Calculated properties

With PBEsol+DMFT at 600 K with a fixed double counting, paramagnetic, we obtain for monoclinic Ti5O2 in No. 15 a gap in the paramagnetic DMFT spectral function of 0.0 eV, a correlation-induced mass enhancement calculated with DMFT of 1.21, a coefficient of the T-linear electronic heat capacity per formula unit in DMFT of 8.8 mJ/(mol K²), a DMFT local moment μ_loc (instantaneous) of 1.619 μB and a long-time local moment from DMFT of 0.11 μB.

Calculations on rhombohedral TiSn(BO3)2 in No. 148 with r²SCAN yield a cell volume per atom of 11 Å^3/atom.

Calculations on Co2(TeO3)F2 in Pnma with r²SCAN+U yield a calculated minimum direct band gap of 3.59 eV.

Calculations on the (100) cubic Ti3Zn3C surface in No. 227 with r²SCAN yield an E_surf of 2.3 J/m².

With r²SCAN, we obtain for the (107) tetragonal Sr2Cu6As5 surface in No. 139 a WF of 4.0 eV.

Calculations on layered perovskite Ca3Ti2O7 with HSE06 yield a cell volume per atom of 12 Å^3/atom.

With HSE06, we obtain for tetragonal Mg4VO5 in No. 87 a calculated VBM–CBM gap of 3.2 eV.

With diffusion Monte Carlo on cohesion (with LDA's fixed nodes, against r²SCAN), we obtain for Sr3(AsO4)2 in R-3m a DMC correction to E_coh of 0.01 eV per atom.